First-principles data

Task: estimate the PET-OMat-S (machine-learned potential) result for Rh2PtIn (space group P4/mmm, No. 123).
Answer: cell volume per atom 15.9 A^3/atom